reaction Al(Me-amd)(CH3)* → Al(CH3)* + Me-amd* on Rh(111), Me-amd: N,N'-dimethylacetamidinate by harmonic transition-state theory on optB88-vdW//rev-vdW-DF2 (remark: the same calculation in rev-vdW-DF2 missed its lab check on barriers) -> base-10 logarithm of the forward reaction rate constant in s⁻¹ at 200 °C 9.1, base-10 logarithm of the forward reaction rate constant in s⁻¹ at 300 °C 9.9, base-10 logarithm of the forward reaction rate constant in s⁻¹ at 400 °C 10.5, log10 k_b (s⁻¹ per site, unit coverages) at 300 °C 10.8